Computed values

We ran LAK on r2SCAN geometries on a Ga atom (bonded to 4 O; 3.11 Å from the defect) at interstitial H (charge +1; as a hydroxyl; nearest metals Ga at 2.5 Å, Ga at 2.6 Å, In at 2.8 Å, Ga at 2.8 Å and Ga at 2.8 Å) in amorphous In-Ga-O with In:Ga = 1:5 (remark: such values missed their lab check; a learned potential made the glass; includes a lasting rearrangement of the glass) and found that its ⁷¹Ga quadrupolar coupling constant C_Q is -28.0 MHz. We ran r2SCAN meta-GGA on a Ga atom (bonded to 4 O; 3.86 Å from the defect) at an O vacancy with one H 4.0 Å away (charge +1; as H on metal; the missing O was bonded to 3 Ga; the metals nearest to the vacant site are Ga at 1.7 Å, Ga at 2.1 Å, Ga at 2.4 Å, Ga at 3.0 Å and Ga at 3.4 Å) in amorphous Ga-Zn-O with Ga:Zn = 5:1 (remark: such values missed their lab check; a learned potential made the glass; includes a lasting rearrangement of the glass; the sign means little, as η is near 1) and found that its ⁷¹Ga quadrupolar coupling constant C_Q is -18.7 MHz and its EFG tensor asymmetry is 0.93.